{"compound": "OH-terminated amorphous SiO2 (4.1 OH nm⁻²)", "system": "reaction O-H* + Hf(OiPr)4 → O-Hf(OiPr)3* + iPrOH (Hf(OiPr)4 = tetraisopropoxohafnium) at a full inhibitor layer of acetic acid (bound by AcOH + OH* → C2H3O2* + H2O; 3.4 per nm²), less one molecule per cell,, 1.45 nm² supercell", "method": "optB88-vdW//r2SCAN+rVV10", "remark": "not checked against measurements; an unconfirmed saddle; one patch of a glass that a learned potential made; the slab has a lower form", "ETS relative to the separated reactants [eV]": -1.39, "surface reaction barrier starting from the adsorbed state [eV]": 0.59, "TS energy on the inhibited surface relative to that on the uninhibited surface, each at its best site [eV]": 0.21}